First-principles data

When alpha-NbPd3 is calculated with AM05, the DOS within ~0.4 eV of EF is 0.495 states/eV per atom.

When Chevrel-phase YMo6Se8 is calculated with HSE06, the DOS within ~0.4 eV of EF is 0.271 states/eV per atom.

We ran HSE06 on CaCoSi [P4/nmm] and found that its DOS within ~0.4 eV of EF is 0.370 states/eV per atom.

We ran r²SCAN on V_Pt⁰ in PtNiAgAl3 [P3m1] (simulation box of 24 atoms) and found that its DOS within ~0.4 eV of EF is 0.348 states/eV per atom.

When VMoIr10 [Imm2] is calculated with PBEsol, the DOS within ~0.4 eV of EF is 0.834 states/eV per atom and the formation energy referenced to the P-62m phases of MoIr5 and VIr5 is 0.066 meV per atom.

We ran HSE03 on NbVP [P31m] and found that its DOS within ~0.4 eV of EF is 0.507 states/eV per atom.

We ran PBEsol on C_i⁰ in IrIn8O8 [I4/mmm] (simulation box of 34 atoms) and found that its DOS within ~0.4 eV of EF is 0.016 states/eV per atom, its total spin moment ms of the cell is 0.000 μ_B and its highest spin magnetic moment among all atomic sites is 0.000 μ_B.

We ran LDA on Ta4Nb4Co [I4/mmm] and found that its DOS within ~0.4 eV of EF is 1.039 states/eV per atom.

We ran HSE06 on SrMg4Zn [Pmma] and found that its DOS within ~0.4 eV of EF is 0.405 states/eV per atom.

We ran HSE06 on Ag2GaAl4 [R-3m] and found that its DOS within ~0.4 eV of EF is 0.276 states/eV per atom.

We ran PBEsol on a neutral W-on-Co antisite (next to 2 Co, 6 Rh, 2 Ti and 2 W) in TiWRh3Co3 [P-4m2] (32-atom cell) and found that its DOS within ~0.4 eV of EF is 0.828 states/eV per atom.

We ran r²SCAN+SOC on V_Ti⁰ in Ti6PdBi [Pm-3] (simulation box of 32 atoms) and found that its DOS within ~0.4 eV of EF is 1.137 states/eV per atom.

We ran PBEsol on Y_Hf (12-fold site) in Hf4ZrRh [P4/mmm] (doped with 12.5% yttrium) and found that its DOS within ~0.4 eV of EF is 1.108 states/eV per atom.

We ran r²SCAN-L on Pt2Al3 [P-3m1] and found that its DOS within ~0.4 eV of EF is 0.191 states/eV per atom.

We ran optPBE-vdW on Mn substituting for Ru in TaRuCu [I4mm] (1 in 9) and found that its DOS within ~0.4 eV of EF is 0.489 states/eV per atom.

When W_V in corundum-type vanadium sesquioxide (1/16 substitution) is calculated with r²SCAN (remark: doubtful), the DOS within ~0.4 eV of EF is 0.447 states/eV per atom and the highest spin magnetic moment among all atomic sites is 1.613 μ_B.